| Crystal | Space group | Theory | Result |
|---|---|---|---|
| Ta2Rh2GaSb | No. 122 | r²SCAN | magnitude of the Sb quadrupole coupling constant 21.7 MHz; maximum antimony nuclear quadrupole resonance (NQR) frequency 6.52 MHz |
| Cs3RbK2I6 | No. 12 | r2SCAN+rVV10 | magnitude of the K quadrupole coupling constant 0.467 MHz; maximum potassium nuclear quadrupole resonance (NQR) frequency 0.234 MHz |
| Ba6PtRu2O12Cl2 | No. 164 | r²SCAN | magnitude of the Cl quadrupole coupling constant 0.785 MHz; maximum chlorine nuclear quadrupole resonance (NQR) frequency 0.393 MHz |
| C5H4ClNO2 | No. 14 | r2SCAN+rVV10 | magnitude of the Cl quadrupole coupling constant 72.8 MHz; maximum chlorine nuclear quadrupole resonance (NQR) frequency 36.4 MHz |
| NaLiIn2Te4 | I-4 | r2SCAN+rVV10 | magnitude of the Li quadrupole coupling constant 0.067 MHz; maximum lithium nuclear quadrupole resonance (NQR) frequency 0.034 MHz; electric field gradient (EFG) Vzz at tellurium nuclei -37.9 ×10²¹ V/m²; η of the EFG at Te 0.69 |
| LaRuRhAs2 | No. 119 | r²SCAN | magnitude of the As quadrupole coupling constant 15.5 MHz; maximum arsenic nuclear quadrupole resonance (NQR) frequency 8.25 MHz |
| Cs2Cu3CoF10 | P-1 | r2SCAN+U | magnitude of the Co quadrupole coupling constant 96.1 MHz; maximum cobalt nuclear quadrupole resonance (NQR) frequency 20.5 MHz |
| Ti2TaW2Mo4 | No. 12 | r²SCAN | magnitude of the Ta quadrupole coupling constant 229 MHz; maximum tantalum nuclear quadrupole resonance (NQR) frequency 47.6 MHz; electric field gradient (EFG) Vzz at tungsten nuclei 6.66 ×10²¹ V/m²; η of the EFG at W 0.33 |
| MgTi4InC2 | P-6m2 | r²SCAN | magnitude of the In quadrupole coupling constant 447 MHz; maximum indium nuclear quadrupole resonance (NQR) frequency 74.4 MHz; electric field gradient (EFG) Vzz at carbon nuclei 0.23 ×10²¹ V/m²; η of the EFG at C 0.00 |
| Rb2SrI3Br | No. 71 | r2SCAN+rVV10 | magnitude of the Sr quadrupole coupling constant 15.7 MHz; maximum strontium nuclear quadrupole resonance (NQR) frequency 2.49 MHz; electric field gradient (EFG) Vzz at bromine nuclei -4.06 ×10²¹ V/m²; η of the EFG at Br 0.36; magnitude of the Br quadrupole coupling constant 30.3 MHz; maximum bromine nuclear quadrupole resonance (NQR) frequency 15.5 MHz |
| WRh2Zn | P4/mmm | r²SCAN | magnitude of the Zn quadrupole coupling constant 0.125 MHz; maximum zinc nuclear quadrupole resonance (NQR) frequency 0.038 MHz |
| SrNiAl4Si2 | No. 123 | r²SCAN | magnitude of the Al quadrupole coupling constant 9.00 MHz; maximum aluminum nuclear quadrupole resonance (NQR) frequency 2.51 MHz; electric field gradient (EFG) Vzz at silicon nuclei 2.26 ×10²¹ V/m²; η of the EFG at Si 0.00 |
| spinel Li2ZnMn3O8 | - | r2SCAN+U | magnitude of the Mn quadrupole coupling constant 11.6 MHz; maximum manganese nuclear quadrupole resonance (NQR) frequency 3.19 MHz |
| LaAlTeO6 | No. 163 | r²SCAN | magnitude of the O quadrupole coupling constant 6.12 MHz; maximum oxygen nuclear quadrupole resonance (NQR) frequency 1.80 MHz |
| Sr2MnO3S | No. 129 | r²SCAN | magnitude of the S quadrupole coupling constant 15.1 MHz; maximum sulfur nuclear quadrupole resonance (NQR) frequency 7.56 MHz |
| LaAu4Ge | Cmcm | r²SCAN | magnitude of the Ge quadrupole coupling constant 17.0 MHz; maximum germanium nuclear quadrupole resonance (NQR) frequency 2.81 MHz |